Simulation summary

Calculations on HgSn3SbP (space group P21/m) with GAM (remark: doubtful: it includes the strain energy of another functional's geometry) yield an E_form of 0.3 eV atom⁻¹.
With PBEsol, we obtain for RbKNaSb (space group P-3m1) an E_form of -0.4 eV atom⁻¹.
With r²SCAN+rVV10, we obtain for SrMnTeO6 (space group P312) (remark: doubtful: it includes the strain energy of another functional's geometry) an E_form of -2.1 eV atom⁻¹.
Calculations on BaPtAuBiSb (space group P21/m) with rSCAN (remark: doubtful: it includes the strain energy of another functional's geometry) yield an E_form of -0.7 eV atom⁻¹.
With r²SCAN+D3(BJ), we obtain for ZnRe2O8 (space group P-3m1) an E_form of -1.7 eV atom⁻¹.
With r2SCAN, we obtain for Ca4GeTe4Se (space group I4) an E_form of -1.6 eV atom⁻¹.
With r2SCAN, we obtain for K2Ir2Te3Se (space group Cm) an E_form of -0.7 eV atom⁻¹.
Calculations on Sc2MoGa5 (space group I4mm) with r²SCAN+SOC (remark: doubtful: it includes the strain energy of another functional's geometry) yield an E_form of -0.4 eV atom⁻¹.